Simulation summary

Within TASK, interstitial O near the interface of SiO2 on the polar faces of 4H-SiC (4.6 Å into the 4H-SiC from interface 1, the Si face, (0001), of 4H-SiC against SiO2, bonded to 1 C + 1 Si at charge 0, bonded to 3 Si at charge -2) (remark: one site in one model; the same calculation in HSE06 missed its lab check) is found to have an ε(0/-2) − E$_{VBM}$, 4H-SiC of 2.62 eV.
Within DFT-r2SCAN, a Si vacancy near the interface of Al2O3 on 4H-SiC(0001) (5.9 Å into the 4H-SiC from interface 1, the Si face, (0001), of 4H-SiC against Al2O3, at a site bonded to 4 C) (remark: one site in one model; the same calculation in HSE06 missed its lab check) is found to have an ε(-1/-2) − E$_{VBM}$, 4H-SiC of 2.03 eV and an ε(-2/-3) − E$_{VBM}$, 4H-SiC of 2.34 eV.